r2SCAN+rVV10 predicts that hexagonal CoAl6Ge2 (P-62m) has a density of 4.32 g/cm3, an energy relative to competing phases of 57 meV atom⁻¹, an atomisation energy per atom of 4.06 eV/atom and a N(EF) of 0.17 per eV per atom. r2SCAN+rVV10 predicts that orthorhombic LaP3O9 (C222_1) has a density of 3.49 g/cm3, an energy relative to competing phases of -4 meV atom⁻¹ and an atomisation energy per atom of 5.86 eV/atom. In the lab, LaP3O9 (amorphous) shows a density of 3.26 g/cm³ (melt-quenched glass). r2SCAN meta-GGA predicts that tetragonal ThCr2Si2C (P4/mmm) has a density of 7.70 g/cm3, an energy relative to competing phases of 26 meV atom⁻¹, an atomisation energy per atom of 5.43 eV/atom and a N(EF) of 0.58 per eV per atom. r2SCAN meta-GGA gives trigonal Sr3Si6O9N4 (P3) a density of 3.64 g/cm3, an energy relative to competing phases of 6 meV atom⁻¹ and an atomisation energy per atom of 6.18 eV/atom. r2SCAN+rVV10 gives SrBiSe2F (P21/m) a density of 6.30 g/cm3, an energy relative to competing phases of 7 meV atom⁻¹ and an atomisation energy per atom of 4.13 eV/atom. r2SCAN meta-GGA predicts that hexagonal Hf2TaMn3 (P6_3/mmc) has a density of 11.67 g/cm3, an energy relative to competing phases of 12 meV atom⁻¹, an atomisation energy per atom of 5.19 eV/atom and a N(EF) of 0.75 per eV per atom. r2SCAN meta-GGA gives tetragonal W2B (I4/mcm) a density of 17.11 g/cm3, an energy relative to competing phases of -16 meV atom⁻¹, an atomisation energy per atom of 7.64 eV/atom and a N(EF) of 0.54 per eV per atom. In the lab, it shows a density of 17.09 g/cm³ (tetragonal, theoretical density). r2SCAN meta-GGA predicts that orthorhombic TiFe2B4 (Immm) has a density of 5.77 g/cm3, an energy relative to competing phases of 54 meV atom⁻¹, an atomisation energy per atom of 6.10 eV/atom and a N(EF) of 0.34 per eV per atom. r2SCAN meta-GGA predicts that Cu2SnSe2S (Cc) has a density of 5.46 g/cm3, an energy relative to competing phases of 18 meV atom⁻¹ and an atomisation energy per atom of 3.54 eV/atom. r2SCAN meta-GGA gives rhombohedral Ti3VS6 (R-3) a density of 3.61 g/cm3, an energy relative to competing phases of -4 meV atom⁻¹, an atomisation energy per atom of 5.21 eV/atom and a N(EF) of 0.44 per eV per atom. r2SCAN+rVV10 gives InSb3Se6 (P21/m) a density of 5.75 g/cm3, an energy relative to competing phases of 12 meV atom⁻¹ and an atomisation energy per atom of 3.10 eV/atom. r2SCAN meta-GGA predicts that tetragonal Ba4In2Te2Se5 (P4/mbm) has a density of 5.50 g/cm3, an energy relative to competing phases of 0 meV atom⁻¹ and an atomisation energy per atom of 4.03 eV/atom.